Computed values

crystal; system; functional; remark; result
vapor-phase HI addition to MoOF₄ producing Mo(OH)F₄I; -; transition-state theory with Eckart tunneling on CCSD(T)//ωB97X-D3(BJ); "not checked against measurements; may be far slower at low pressure; its basis overbinds saddles with such heavy atoms, so the barrier is probably too low"; "log10 of the rate constant in cm³ molecule⁻¹ s⁻¹ (100 °C, high-pressure limit) -30.1; log10 of the rate constant in cm³ molecule⁻¹ s⁻¹ (200 °C, high-pressure limit) -26.6; log10 of the rate constant in cm³ molecule⁻¹ s⁻¹ (300 °C, high-pressure limit) -24.2; log10 of the rate constant in cm³ molecule⁻¹ s⁻¹ (400 °C, high-pressure limit) -22.5"
CN(ads) layer on hex-MoSi₂(101̄1) (Si-term.); in-plane cell area 1.07 nm²; optB88-vdW//rev-vdW-DF2; "not checked against measurements; the surface itself rearranges; may be far too high, as forms that rebuild the surface were set aside"; mean formation energy per adsorbate (14.1 per nm², against CH4(g), NH3(g) and H2(g)) 2.57 eV
mono-H-terminated Si(100)-(2×1) (one H bonded to each dimer atom); "etch step (*Ge)2(*GeH)SiH + H(g) → (*Ge)(*GeH)SiH2 + *Ge• (H• breaking the Si-Ge back bond, from the Si side; Ge in place of three of the site's Si neighbours), surface area of 1.18 nm² per cell"; r2SCAN+rVV10; "this method missed its lab check on barriers; no saddle was found; semilocal DFT tends to lower or remove radicals' barriers"; activation barrier (from the start of the path) 0.00 eV
bare Rh(111); "surface Rh atom (bonded to 9 Rh, and to C of the adsorbate; 0.1 Å above the adsorbate-free surface's top heavy atom; one of 4 alike) beside the adsorbed product of the step CoCp(CO)2 → Co(C5H5)(CO)* + CO*, coverage 1.01 per nm²"; r2SCAN+rVV10; the product may have lower forms; "shortest bond length Rh-Rh 2.64 Å; longest bond length Rh-Rh 2.73 Å; bond length Rh-C (to the adsorbate) 2.05 Å"
NF₃ on the pristine trigonal α-quartz SiO₂ (0001) surface closed by siloxane bridges; molecularly adsorbed at 0.70 per nm²; HSE06-D3//r2SCAN+rVV10; not checked against measurements; adsorption energy (negative if bound) -0.12 eV
gas-phase ion-pair formation e⁻ + SiH3(SiMe3) → SiH2(SiMe3)⁺ + H⁻ + e⁻; -; ωB97M-V//ωB97X-D3(BJ); not checked against measurements; thermochemical threshold energy at 0 K 9.94 eV
tetragonal (P42/nmc) ZrO2 with Gd on 3.12% of the cation sites and Nb on 3.12% of the cation sites; stress-free, one quasi-random Zr30GdNbO64 cell; r2SCAN; not checked against measurements; "shortest edge of the pseudocubic cell 5.099 Å; middle edge of the pseudocubic cell 5.103 Å; longest edge of the pseudocubic cell 5.237 Å"
a-Si:H with C_H = 10 at.% (simulation cell: H₁₂Si₁₀₈); one H2O molecule, energetically preferred site in one glass model, centered 2.66 Å from the nearest atom of the unperturbed network, closest approach H–H at 1.77 Å; PBE0-D3(BJ) on r2SCAN+rVV10 geometries; "not checked against measurements; a learned potential made the glass; bonds of the glass change; for the intact gas, which may also react with the glass"; solution energy (from the free gas, negative if bound) -0.55 eV
gaseous InHMe2; name: hydridodimethylindium; binary-encounter-Bethe (BEB) theory on Hartree-Fock orbitals with an ωB97M-V threshold; not checked against measurements; "peak total electron-impact ionization cross section 10.7 Å²; electron energy at the peak of the ionization cross section 73 eV"
amorphous InGaZnO₄ with 6.9 OH groups/nm²; "F atom (no bond to the surface; accepting an H bond from O) of reacted NF3 (split into FNO (with O from the slab, with no bond to the surface), F (on Ga and Zn) and F (on Ga)), adsorption density 0.86 nm⁻²"; r2SCAN on r2SCAN+rVV10 geometries; "one small patch, and a learned potential made the glass; the surface is metastable, as it has a lower form; other products may be lower; less sure, as electrons probably drifted into a level that the hole pulls down"; "Bader charge of F (with the core hole, counting its charge) 0.06 e; adsorbate's gain of Bader electrons with the core hole (which overstates the charge transfer) 0.36"
bare Cu(111); "reaction [CH3O3S]* + HfCp(NMe2)3 → NMe2* + [CH3O3S]Hf(C5H5)(NMe2)2 (HfCp(NMe2)3 = (cyclopentadienyl)tris(dimethylamido)hafnium) at a full inhibitor layer of methanesulfonic acid (bound by MeSO3H → CH3SO3* + ½ H2; 5.4 per nm²), 1.48 nm² cell"; rev-vdW-DF2//r2SCAN+rVV10; "not checked against measurements; a surface atom is drawn up, over an unknown barrier; an inhibitor lifts off the surface, over an unknown barrier; from a constrained structure, not a true saddle; the reference layer relaxed to a lower form"; "transition-state energy (relative to the separated reactants) 1.27 eV; activation barrier (from the adsorbed state) 1.90 eV"
amorphous In2O3; "O atom (neighbours In at 2.13 Å (which has 5 O), In at 2.15 Å (6 O), In at 2.51 Å (6 O), In at 2.54 Å (6 O); 1.97 Å from the defect) at an O vacancy (charge +2; the missing O was bonded to 4 In; nearest metals In at 2.0 Å, In at 2.4 Å, In at 2.5 Å, In at 2.7 Å and In at 3.2 Å)"; LAK on r2SCAN geometries; "such values missed their lab check; a learned potential made the glass; includes a lasting rearrangement of the glass"; "quadrupole coupling C_Q of ¹⁷O -1.39 MHz; field-gradient asymmetry η 0.88"